{"formula": "Zr2PtSi2Ge", "sg": "Pmn21, #31", "xc": "HSEsol", "calculated electronic band gap [eV]": 0.0}
{"formula": "AuGaSe2 (1 0 1)", "sg": "P42/m, #84", "case": "slab thickness = 4.4 Å", "xc": "HSEsol", "calculated electronic band gap [eV]": 3.0}
{"formula": "CoAg3Cu2 (1 0 0)", "sg": "C2/m, #12", "case": "slab thickness = 16.4 Å", "xc": "HSE12", "calculated electronic band gap [eV]": 0.0}
{"formula": "Rh3Co7 (1 1 0)", "sg": "Amm2, #38", "case": "slab thickness = 7.8 Å", "xc": "LDA", "calculated electronic band gap [eV]": 0.0}
{"formula": "Fr2Ag4Cu2TeS3", "sg": "Cm, #8", "xc": "HSE", "calculated electronic band gap [eV]": 2.9}
{"formula": "SrPt2CuGa (1 0 0)", "sg": "I-4m2, #119", "case": "slab thickness = 6.3 Å", "xc": "PBEsol+SOC", "calculated electronic band gap [eV]": 0.0}
{"formula": "Mg3N2 (10-10)", "sg": "P63/mmc, #194", "case": "slab thickness = 6.0 Å", "observed": "bulk Mg3N2 (anti-bixbyite, Ia-3): band gap = 2.8 eV", "xc": "HSE", "calculated electronic band gap [eV]": 1.4}
{"formula": "Nb3Mo2CrC4N2", "sg": "C2/m, #12", "xc": "PBEsol+DMFT", "remark": "not the ground state", "calculated electronic band gap [eV]": 0.0}
{"formula": "Cu2SnTe3", "sg": "Cm, #8", "xc": "GGA-PBEsol", "calculated electronic band gap [eV]": 0.0}
{"formula": "Sn2Pb3STe4", "sg": "Imm2, #44", "xc": "PBEsol0", "calculated electronic band gap [eV]": 1.3}
{"formula": "Sc4LiAg3Se8", "sg": "I-4, #82", "xc": "HSE", "calculated electronic band gap [eV]": 1.5}
{"formula": "Ru2Co5", "case": "(0001) film, about 14 Å thick ({111} on the underlying cubic axes), with Cu for the outermost Ru", "xc": "HISS", "calculated electronic band gap [eV]": 0.0}
{"formula": "ZrNiBi", "sg": "Cmcm, #63", "case": "sheet, 1-layer-thick film", "xc": "rVV10", "calculated electronic band gap [eV]": 0.0}
{"formula": "MgRh2Al (1 1 0)", "sg": "P4/mmm, #123", "case": "slab thickness = 6.4 Å", "xc": "r2SCAN+SOC", "calculated electronic band gap [eV]": 0.0}
{"formula": "Ba4P2O (1 1 0)", "sg": "Cmce, #64", "case": "slab thickness = 16.2 Å", "xc": "GGA-PBEsol", "calculated electronic band gap [eV]": 1.1}
{"formula": "Pb3O4 (1 0 0)", "sg": "Pbam, #55", "case": "slab thickness = 13.6 Å", "observed": "bulk Pb3O4 (red lead, P42/mbc): band gap = 2.14 eV", "xc": "HSE", "calculated electronic band gap [eV]": 2.3}